Computed values

SrO [Fm-3m, #225], mode I cleavage on (111), interlayer spacing 1.49 Å at the cut, Sr termination on one face and O on the other by DFT-r2SCAN (remark: on a k-mesh that may miss the band edges) -> calculated energy gap E$_g$ with the separation across the cleavage plane rigidly increased by 0.15 Å 3.61 eV, calculated energy gap E$_g$ with the separation across the cleavage plane rigidly increased by 0.3 Å 3.17 eV, calculated energy gap E$_g$ with the separation across the cleavage plane rigidly increased by 0.45 Å 2.62 eV, calculated energy gap E$_g$ with the separation across the cleavage plane rigidly increased by 0.6 Å 2.05 eV, calculated energy gap E$_g$ with the separation across the cleavage plane rigidly increased by 0.8 Å 1.31 eV, calculated energy gap E$_g$ with the separation across the cleavage plane rigidly increased by 0.98 Å 0.73 eV
ZnO [P63mc], wurtzite structure, under a constant hydrostatic pressure of 4 GPa, in tension along [0001], other stresses relaxed, stress and strain counted from the hydrostatic state by HSE06 on r²SCAN geometries (remark: on a coarse k-mesh that may miss the band edges) -> E$_g$ at the highest stress reached with r2SCAN 1.40 eV
AlSb [F-43m, #216], mode I cleavage on (100), interlayer spacing 1.54 Å at the cut, Al termination on one face and Sb on the other by DFT-r2SCAN (remark: on a k-mesh that may miss the band edges) -> calculated energy gap E$_g$ with the separation across the cleavage plane rigidly increased by 1.4 Å 0.00 eV, calculated energy gap E$_g$ with the separation across the cleavage plane rigidly increased by 1.9 Å 0.00 eV, calculated energy gap E$_g$ with the separation across the cleavage plane rigidly increased by 2.6 Å 0.00 eV, calculated energy gap E$_g$ with the separation across the cleavage plane rigidly increased by 3.6 Å 0.00 eV
SnS$_2$ [P-3m1, #164], mode I cleavage on (0001), 1T polytype, split across a 3.03 Å interplanar gap, sulfur exposed on both sides by r²SCAN+rVV10 (remark: on a k-mesh that may miss the band edges) -> calculated energy gap E$_g$ with the separation across the cleavage plane rigidly increased by 1.05 Å 1.86 eV, calculated energy gap E$_g$ with the separation across the cleavage plane rigidly increased by 1.4 Å 1.88 eV, calculated energy gap E$_g$ with the separation across the cleavage plane rigidly increased by 1.9 Å 1.89 eV, calculated energy gap E$_g$ with the separation across the cleavage plane rigidly increased by 2.6 Å 1.90 eV, calculated energy gap E$_g$ with the separation across the cleavage plane rigidly increased by 3.6 Å 1.90 eV
BaF$_2$ [Fm-3m, #225], mode I cleavage on (100), fluorite structure, the atoms of one plane divided between the two faces, both surfaces F-terminated by DFT-r2SCAN (remark: this cut was chosen for its relaxed work, and a flat one may break fewer bonds; on a k-mesh that may miss the band edges) -> calculated energy gap E$_g$ with the separation across the cleavage plane rigidly increased by 1.05 Å 5.55 eV, calculated energy gap E$_g$ with the separation across the cleavage plane rigidly increased by 1.4 Å 5.25 eV, calculated energy gap E$_g$ with the separation across the cleavage plane rigidly increased by 1.9 Å 5.05 eV, calculated energy gap E$_g$ with the separation across the cleavage plane rigidly increased by 2.6 Å 4.97 eV, calculated energy gap E$_g$ with the separation across the cleavage plane rigidly increased by 3.6 Å 4.97 eV
Ge$_3$N$_4$ [P6$_3$/m, #176], isostructural with β-Si$_3$N$_4$, [2-1-10] tensile strain under uniaxial stress conditions by DFT-r2SCAN (remark: on a k-mesh that may miss the band edges) -> calculated E$_{gap}$ (tensile strain = 0%) 2.56 eV, calculated E$_{gap}$ (tensile strain = 1%) 2.50 eV, calculated E$_{gap}$ (tensile strain = 2.5%) 2.38 eV, calculated E$_{gap}$ (tensile strain = 5%) 2.13 eV, calculated E$_{gap}$ (tensile strain = 7.5%) 1.82 eV, calculated E$_{gap}$ (tensile strain = 10%) 1.48 eV
GaAs [F-43m], ordered alloy with N on 1 of 8 As sites, neutral Ga8As7N cell of symmetry F-43m, in tension along [111], other stresses relaxed by HSE06 on r²SCAN geometries (remark: the structure may change to another form before the highest stress; on a coarse k-mesh that may miss the band edges) -> band gap at the r2SCAN peak stress (highest occupied to lowest unoccupied level, zero if the solute adds carriers) 0.00 eV
SiO$_2$ [P4$_1$2$_1$2, #92], mode I cleavage on (101), α-cristobalite structure, cut between atomic planes 0.43 Å apart, with O outermost on both sides by DFT-r2SCAN (remark: on a k-mesh that may miss the band edges) -> calculated energy gap E$_g$ with the separation across the cleavage plane rigidly increased by 1.4 Å 1.06 eV, calculated energy gap E$_g$ with the separation across the cleavage plane rigidly increased by 1.9 Å 0.48 eV, calculated energy gap E$_g$ with the separation across the cleavage plane rigidly increased by 2.6 Å 0.15 eV, calculated energy gap E$_g$ with the separation across the cleavage plane rigidly increased by 3.6 Å 0.04 eV
BeSe [F-43m, #216], fully relaxed (111)[11-2] shear deformation by HSE06 on r²SCAN geometries (remark: on a coarse k-mesh that may miss the band edges) -> E$_g$ at the highest stress reached with r2SCAN 1.33 eV
In$_2$O$_3$ [Ia-3, #206], C-type structure, [11-1] shear on the (011) plane, all other stress components zero by HSE06 on r²SCAN geometries (remark: on a coarse k-mesh that may miss the band edges) -> E$_g$ at the highest stress reached with r2SCAN 2.05 eV
CdS [F-43m], cleavage on the (111) plane, cut between atomic planes 2.54 Å apart, with Cd outermost on one side and S on the other by DFT-r2SCAN (remark: on a k-mesh that may miss the band edges) -> calculated energy gap E$_g$ with the separation across the cleavage plane rigidly increased by 0.15 Å 1.44 eV, calculated energy gap E$_g$ with the separation across the cleavage plane rigidly increased by 0.3 Å 1.23 eV, calculated energy gap E$_g$ with the separation across the cleavage plane rigidly increased by 0.45 Å 0.97 eV, calculated energy gap E$_g$ with the separation across the cleavage plane rigidly increased by 0.6 Å 0.70 eV, calculated energy gap E$_g$ with the separation across the cleavage plane rigidly increased by 0.8 Å 0.33 eV, calculated energy gap E$_g$ with the separation across the cleavage plane rigidly increased by 1.05 Å 0.00 eV
CdTe [F-43m, #216], fully relaxed (110)[001] shear deformation by HSE06 on r²SCAN geometries (remark: on a coarse k-mesh that may miss the band edges) -> E$_g$ at the highest stress reached with r2SCAN 0.45 eV
InAs [F-43m, #216], equitriaxial tensile stress state by HSE06 on r²SCAN geometries (remark: on a coarse k-mesh that may miss the band edges) -> E$_g$ at the highest stress reached with r2SCAN 0.00 eV
GaN [F-43m, #216], fully relaxed (111)[1-10] shear deformation by HSE06 on r²SCAN geometries (remark: on a coarse k-mesh that may miss the band edges) -> E$_g$ at the highest stress reached with r2SCAN 2.21 eV
KTaO$_3$ [Pm-3m, #221], cubic perovskite-type, shear loading on the (001)[110] system, other σ$_{ij}$ = 0 by HSE06 on r²SCAN geometries (remark: past the first instability in r2SCAN; on a coarse k-mesh that may miss the band edges) -> E$_g$ at the highest stress reached with r2SCAN 1.01 eV
ZrO2 [P21/c], cleavage on the (010) plane, baddeleyite structure, axes a < b < c, β = 99°, cut between atomic planes 0.08 Å apart, with O outermost on both sides by DFT-r2SCAN (remark: on a k-mesh that may miss the band edges) -> calculated energy gap E$_g$ with the separation across the cleavage plane rigidly increased by 1.05 Å 2.83 eV, calculated energy gap E$_g$ with the separation across the cleavage plane rigidly increased by 1.4 Å 2.66 eV, calculated energy gap E$_g$ with the separation across the cleavage plane rigidly increased by 1.9 Å 2.45 eV, calculated energy gap E$_g$ with the separation across the cleavage plane rigidly increased by 2.6 Å 2.30 eV, calculated energy gap E$_g$ with the separation across the cleavage plane rigidly increased by 3.6 Å 2.27 eV